Simulation summary

Hf3Ca2C3O2 (I4/mmm, No. 139) was studied in r2SCAN meta-GGA, where its density ρ equals 8.74 g cm⁻³, its energy above the lowest-energy combination of other phases equals 109 meV per atom, its E_coh equals 7.01 eV atom⁻¹ and its DOS at the Fermi level equals 0.08 per eV per atom.
Within r2SCAN meta-GGA, Hg6PbAs2S2F6 (P3m1, No. 156) is found to have a G of 3 GPa and a tensile modulus of 9 GPa.